Simulation summary

* Mo2AuC [R3m]: optPBE-vdW ΔE_f -0.01 eV per atom
* La2Y2Sn2O [I4/mmm]: HSE06 (remark: doubtful: it includes the strain energy of another functional's geometry) ΔE_f -1.54 eV per atom
* Nb3V2Cr [Cmmm]: HSE06 ΔE_f 0.21 eV per atom
* SrVZnF6 [P312]: LDA ΔE_f -3.02 eV per atom